Simulation summary

Within DFT-HSE06, InSbO₄ (indium antimonate) (Cmcm) is found to have a calculated smallest valence-to-conduction band gap at the same k-point of 2.749 eV. Within DFT (LDA), ZnPbNa₂F₆ (Fm3̄m) is found to have a calculated smallest valence-to-conduction band gap at the same k-point of 3.630 eV. ZnPSe₂S (P1̄) was studied in DD-RSH-CAM, where its calculated smallest valence-to-conduction band gap at the same k-point equals 3.141 eV. Within DD-RSH-CAM, MgIn2GeN4 (I-42m) is found to have a calculated smallest valence-to-conduction band gap at the same k-point of 2.064 eV. Within DD-r2SCANH, NbCsOBrCl₃ (P1) is found to have a calculated smallest valence-to-conduction band gap at the same k-point of 4.854 eV. AgZn2InSe4 (I-42m) (-1.5% biaxial strain in the (001) plane) was studied in WC, where its calculated smallest valence-to-conduction band gap at the same k-point equals 0.317 eV. Within DFT-HSE06, BaLi2Te2 (I4/mmm) is found to have a calculated smallest valence-to-conduction band gap at the same k-point of 2.046 eV. CaV₂O₆ (calcium metavanadate) (C2/m) was studied in DFT-PBEsol, where its calculated smallest valence-to-conduction band gap at the same k-point equals 2.877 eV. Within HSE06+D3, LaHBrI (R3m) (on the lattice of LaFBrI) is found to have a calculated smallest valence-to-conduction band gap at the same k-point of 4.494 eV. Al₃GaInSb₅ (Imm2) was studied in r2SCANh, where its calculated smallest valence-to-conduction band gap at the same k-point equals 1.403 eV. Within DFT-HSE06, Al₂GaYN₄ (Pmm2) (under uniaxial strain of +2.4% in the [010] direction) is found to have a calculated smallest valence-to-conduction band gap at the same k-point of 3.606 eV, a total energy per atom referenced to zero strain of 2.770 meV atom⁻¹ and a tension-positive uniaxial stress of 2.890 GPa. PbBrI (R3̄m) (+2% (0001) biaxial strain, out-of-plane dimension fixed) was studied in rVV10, where its calculated smallest valence-to-conduction band gap at the same k-point equals 1.949 eV. Pb4Hg3S6Se (R3m) (at 1 GPa) was studied in B3PW91, where its calculated smallest valence-to-conduction band gap at the same k-point equals 1.482 eV. SrKP (F4̄3m) was studied in DFT-HSE06, where its calculated smallest valence-to-conduction band gap at the same k-point equals 2.251 eV. ZrRb₂ClI₃Br₂ (Cm) (under uniaxial strain of +2% in the [001] direction) was studied in DFT-HSE06, where its calculated smallest valence-to-conduction band gap at the same k-point equals 2.990 eV. Within PBE0, Al₂BaTe₂Se₂ (Pnc2) is found to have a calculated smallest valence-to-conduction band gap at the same k-point of 3.821 eV.